Computed values

formula & space group & theory & absorption threshold for vertical transitions at α = 10 μm⁻¹ [eV] & α at 589 nm (direct transitions only) [per μm] & maximum theoretical PV efficiency for a 0.5-micrometer-thick absorber (direct absorption only) [%] \\
\hline
Cs$_2$LiBiF$_6$ & Fm-3m & r2SCAN shifted to the HSE06 gap & 6.84 & 0.00 & 0.0 \\
Ca$_3$Zn$_3$Te$_2$O$_{12}$ garnet & - & r2SCAN shifted to the HSE06 gap & 4.98 & 0.00 & 0.0 \\
double perovskite LiBa$_2$IO$_6$ & - & r2SCAN shifted to the HSE06 gap & 5.46 & 0.00 & 0.0 \\
KBaCoH$_6$ & F-43m & r2SCAN shifted to the HSE06 gap & 5.86 & 0.00 & 0.0 \\
Cs2ReBr6 & Fm-3m & r2SCAN+rVV10 shifted to the HSE06 gap & 3.13 & 0.00 & 2.4 \\
LiCaCoH$_6$ & F-43m & r2SCAN shifted to the HSE06 gap & 6.32 & 0.00 & 0.0 \\
Lu2Pd2O7 & Fd-3m & r2SCAN shifted to the HSE06 gap & 3.28 & 0.00 & 3.0 \\
high boracite (Mg$_3$B$_7$O$_{13}$Cl) & - & r2SCAN shifted to the HSE06 gap & 8.60 & 0.00 & 0.0 \\